DFT results

We ran r2SCAN with semicore states on a Zn atom (bonded to 4 O at 1.93 to 2.02 Å) in amorphous In-Zn oxide (In:Zn = 1:5) (defect-free, quenched sample 2) (remark: such values missed their lab check; a learned potential made the glass) and found that its ⁶⁷Zn quadrupolar coupling constant C_Q is -20.4 MHz. We ran HSE on O vacancy with added S near the amorphous Al₂O₃/amorphous InGaZnO₄ interface (0.7 Å into the amorphous InGaZnO4 from interface 2) (remark: one site in one model) and found that its net spin polarization N↑ − N↓ in charge state +2 is 0.00 Bohr magnetons, its shortest bond length of the S atom, to O, charge state +2 is 1.602 Å and its IAO charge of the S atom, charge state +2 is 0.41 e. When the aqueous cleavage of the Si-Si bond of Si(OH)-Si at a corner of a ten-atom cage cut from silicon and capped with H, as on a (111) face (a cluster model of silicon) by HF (3 further explicit waters, etchant at 1 mol/L, associative path) is calculated with r2SCAN-D4/SMD//B3LYP-D4 (remark: this method missed its lab check), the Gibbs energy change ΔG for forming the prereaction complex from the separated reactants at 25 °C is 15.8 kJ/mol, the relative Gibbs energy of intermediate 1 (adduct, 25 °C, separated reactants = 0) is 55.8 kJ/mol, the ΔG of the second intermediate vs. separated reactants (bond broken, new group bound to the center, 25 °C) is 78.8 kJ/mol, the TS3 Gibbs energy vs. free reactants (2 H transfers, 25 °C) is 72.2 kJ/mol and the Gibbs free energy of the product complex relative to the separated reactants at 25 °C is -57.1 kJ/mol. When bilayer 3R-WS₂ with stacking sequence AbA-BcB from bottom to top (under a vertical pressure of 8 GPa, sites lettered from the bottom, anions in capitals) is calculated with optB86b-vdW (remark: not checked against measurements), the VBM energy with the top-side vacuum level set to zero is -5.157 eV and the conduction band minimum relative to the top vacuum level is -4.230 eV.